DFT results

Q: What does HSE06 give for a manganese substitutional on gallium in beta-Ga<sub>2</sub>O<sub>3</sub> (space group C2/m) (lowest-energy structure taken separately for each charge) (remark: the supercell may bias an open shell's anisotropy; not checked against measurements)?
A: The slope of the formation energy with tensile biaxial strain in the (001) plane (charge -1, Fermi level at the valence band top) is -125 meV/% and the slope of the formation energy with tensile strain under uniaxial stress along [100] (charge -1, Fermi level at the valence band top) is -29 meV/%.

Q: What does DD-r²SCAN give for a palladium substitutional on silicon in β-Si<sub>3</sub>N<sub>4</sub> (space group P6<sub>3</sub>/m) (lowest-energy structure taken separately for each charge) (remark: the spin is unsure; the supercell may bias an open shell's anisotropy; not checked against measurements)?
A: The slope of the formation energy with tensile biaxial strain in the (001) plane (charge -1, Fermi level at the valence band top) is -276 meV/%, the slope of the formation energy with tensile strain under uniaxial stress along [100] (charge -1, Fermi level at the valence band top, minimum over orientations) is -127 meV/% and the slope of the formation energy with tensile strain under uniaxial stress along [100] (charge -1, Fermi level at the valence band top, maximum over orientations) is -37 meV/%.

Q: What does r2SCAN give for a pair made of a nitrogen substitutional on oxygen and a nitrogen substitutional on oxygen in bixbyite In<sub>2</sub>O<sub>3</sub> (lowest-energy structure taken separately for each charge) (remark: the supercell may bias an open shell's anisotropy; not checked against measurements)?
A: The slope of the formation energy with tensile biaxial strain in the (001) plane (charge +2, Fermi level at the valence band top, minimum over orientations) is -143 meV/%, the slope of the formation energy with tensile biaxial strain in the (001) plane (charge +2, Fermi level at the valence band top, maximum over orientations) is 22 meV/%, the slope of the formation energy with tensile strain under uniaxial stress along [110] (charge +2, Fermi level at the valence band top, minimum over orientations) is -49 meV/% and the slope of the formation energy with tensile strain under uniaxial stress along [110] (charge +2, Fermi level at the valence band top, maximum over orientations) is 37 meV/%.

Q: What does r2SCAN give for P on O's site in alpha-quartz SiO2 (space group P3221) (in its lowest form at each charge) (remark: the supercell may bias an open shell's anisotropy; not checked against measurements)?
A: The slope of the formation energy with tensile biaxial strain in the (001) plane (charge 0) is -110 meV/%, the slope of the formation energy with tensile strain under uniaxial stress along [100] (charge 0, minimum over orientations) is -84 meV/% and the slope of the formation energy with tensile strain under uniaxial stress along [100] (charge 0, maximum over orientations) is -26 meV/%.

Q: What does r2SCAN give for a pair made of a vacant oxygen site and a silicon substitutional on hafnium in monoclinic HfO<sub>2</sub> (space group P2<sub>1</sub>/c) (lowest-energy structure taken separately for each charge) (remark: the supercell may bias an open shell's anisotropy; not checked against measurements)?
A: The slope of the formation energy with tensile biaxial strain in the (001) plane (charge -1, Fermi level at the valence band top) is -34 meV/% and the slope of the formation energy with tensile strain under uniaxial stress along [100] (charge -1, Fermi level at the valence band top) is -93 meV/%.

Task: estimate the HSE06 result for N on O's site next to interstitial Cu in alpha-Al2O3 (space group R-3c) (in its lowest form at each charge) (remark: the supercell may bias an open shell's anisotropy; not checked against measurements).
Answer: slope of the formation energy with tensile biaxial strain in the (001) plane (charge +1, Fermi level at the valence band top) -72 meV/%, slope of the formation energy with tensile strain under uniaxial stress along [100] (charge +1, Fermi level at the valence band top, minimum over orientations) -46 meV/% and slope of the formation energy with tensile strain under uniaxial stress along [100] (charge +1, Fermi level at the valence band top, maximum over orientations) 1 meV/%

Q: What does r2SCAN give for a cobalt substitutional on germanium in argutite (GeO<sub>2</sub>) (lowest-energy structure taken separately for each charge) (remark: the supercell may bias an open shell's anisotropy; not checked against measurements)?
A: The slope of the formation energy with tensile biaxial strain in the (001) plane (charge -2, Fermi level at the valence band top) is -126 meV/% and the slope of the formation energy with tensile strain under uniaxial stress along [100] (charge -2, Fermi level at the valence band top) is -33 meV/%.

Q: What does HSE06 give for interstitial nitrogen in InGaZnO<sub>4</sub> (space group P2/m) (cation-ordered cell, minimum-energy defect configuration for every charge state) (remark: the supercell may bias an open shell's anisotropy; not checked against measurements)?
A: The slope of the formation energy with tensile biaxial strain in the (001) plane (charge +2, Fermi level at the valence band top) is 43 meV/% and the slope of the formation energy with tensile strain under uniaxial stress along [100] (charge +2, Fermi level at the valence band top) is -75 meV/%.